{"compound": "Sr2Ag6In", "space_group": "P-3m1", "method": "DFT (PBEsol)", "calculated E_gap [eV]": 0.00}
{"compound": "rhombohedral Sc₃C", "space_group": "R3̄m", "method": "MACE-MPA-0 (machine-learned potential)", "remark": "without LO-TO splitting", "highest phonon wavenumber at q = 0 (without LO–TO splitting) [cm⁻¹]": 408}
{"compound": "tetragonal SnGe₉Si₂", "space_group": "P4̄m2", "system": "neutral Sn vacancy (V_Sn), 48-atom simulation cell", "method": "DFT (r2SCAN)", "mean outward relaxation of the nearest neighbours around the defect [Å]": -0.500, "largest host-atom relaxation distance [Å]": 0.514}
{"compound": "MgScZr", "space_group": "P4/nmm", "method": "PET-OMat-S (machine-learned potential)", "lowest q = 0 optical phonon frequency ν_opt (minus sign if imaginary) [cm⁻¹]": 66.68}
{"compound": "tetragonal CuCr₂Te₄", "space_group": "I4₁/amd", "system": "Fe on the Cu site (Fe_Cu), on 1 of 4 sublattice sites", "method": "DFT (PBEsol)", "substitutional energy [eV]": 1.09}
{"compound": "CoAsO4", "space_group": "C2/m", "system": "sheet, 4 layers", "method": "sX-LDA", "calculated E_gap [eV]": 5.22}
{"compound": "Ca2Pb4TeSe3S2", "space_group": "Pmm2", "method": "DFT (r2SCAN)", "formation enthalpy [eV per atom]": -1.16}
{"compound": "monoclinic ordered Mg₀.₂₅Cd₀.₇₅S₀.₅Te₀.₅", "space_group": "Cm", "system": "(010) face, 6.5 Å thin film", "method": "PET-MAD-S 1.6+D3(BJ) (machine-learned potential)", "surface energy per unit area [J/m²]": 0.51}